Y8As3PS4 (space group R-3m), neutral S vacancy (site 2 of 2), 32-atom cell | GGA-PBEsol | near-Fermi-level density of states (DOS, window half-width ≈ 0.4 eV) 0.335 states/eV per atom
tetragonal Ge3Si (space group #122) | MACE-MPA-0 (machine-learned potential) | mean atomic volume 22.5 Å³ per atom